{"compound": "KLa5In2N2", "space_group": "Pmma", "method": "DFT (PBE)", "formation energy [eV per atom]": -0.71}